Within r²SCAN+U, GdNi2O4 (Fd-3m) is found to have a magnetic moment per atom of 1.43 μB/atom.

tetragonal Ga$_{2}$GeSe (No. 122) was studied in r²SCAN+rVV10, where its magnetic moment per atom equals 0.00 μB/atom.

Within r²SCAN+rVV10, Zr2ON2 (C2/m) is found to have a magnetic moment per atom of 0.00 μB/atom.

Within revTPSS, orthorhombic Ca$_{2}$Ag$_{5}$ (No. 72) is found to have a magnetic moment per atom of 0.00 μB/atom.

Within r²SCAN, orthorhombic Cd$_{2}$SnSiN$_{4}$ (No. 31) is found to have a magnetic moment per atom of 0.00 μB/atom.

Within r²SCAN, tetragonal Mn$_{6}$RhPt (No. 123) is found to have a magnetic moment per atom of 0.89 μB/atom.

triclinic Na$_{2}$Sr$_{2}$Si$_{5}$O$_{13}$ (No. 2) was studied in r²SCAN, where its magnetic moment per atom equals 0.00 μB/atom.

Within r²SCAN, cubic nickel arsenide sulfide (NiAsS) (No. 198) (remark: the magnetic order is undecided) is found to have a magnetic moment per atom of 0.11 μB/atom.

Sr2ZnGe2O7 (P-421m) was studied in HSE06, where its magnetic moment per atom equals 0.00 μB/atom.

Ti2Mo3 (R-3m) was studied in r²SCAN, where its magnetic moment per atom equals 0.00 μB/atom.

Within r²SCAN, Ca3In2O6 (Pmc21) is found to have a magnetic moment per atom of 0.00 μB/atom.

Within rev-vdW-DF2, hexagonal BiPd$_{2}$Te$_{2}$ (No. 194) is found to have a magnetic moment per atom of 0.00 μB/atom.

Within r²SCAN+rVV10, L21 ScCu$_{2}$In is found to have a magnetic moment per atom of 0.00 μB/atom.

Within r²SCAN+U, orthorhombic Mg$_{3}$Cr$_{2}$O$_{7}$ (No. 36) is found to have a magnetic moment per atom of 0.00 μB/atom.

Within r²SCAN, tetragonal V$_{4}$Ga$_{2}$N (No. 141) is found to have a magnetic moment per atom of 0.34 μB/atom.

Within r²SCAN, Ca2ZnGa3 (P-6m2) is found to have a magnetic moment per atom of 0.00 μB/atom.

monoclinic diphosphorus pentaselenide (P$_{2}$Se$_{5}$) (No. 14) was studied in r²SCAN+rVV10, where its magnetic moment per atom equals 0.00 μB/atom.

Within r²SCAN, monoclinic Na$_{2}$ZnIn$_{3}$ (No. 8) is found to have a magnetic moment per atom of 0.00 μB/atom.

monoclinic Zr$_{8}$C$_{4}$N$_{3}$ (No. 12) was studied in r²SCAN+rVV10, where its magnetic moment per atom equals 0.00 μB/atom.

rhombohedral AuBi$_{3}$ (No. 166) was studied in r²SCAN+rVV10, where its magnetic moment per atom equals 0.00 μB/atom.

Within r²SCAN+rVV10, jeppeite (potassium hexatitanate) is found to have a magnetic moment per atom of 0.00 μB/atom.

orthorhombic zinc tantalate (ZnTa$_{2}$O$_{6}$) (No. 60) was studied in r²SCANh, where its magnetic moment per atom equals 0.00 μB/atom.

Within r²SCAN, rhombohedral aluminium selenate (Al$_{2}$(SeO$_{4}$)$_{3}$) (No. 148) is found to have a magnetic moment per atom of 0.00 μB/atom.

Within r²SCAN, tetragonal double perovskite CdO6Sr2W (I4/m) is found to have a magnetic moment per atom of 0.00 μB/atom.